DFT results

DFT (r2SCAN) run on β-LiPb [Pm-3m] finished: DOS at EF with SOC = 0.33 per eV per atom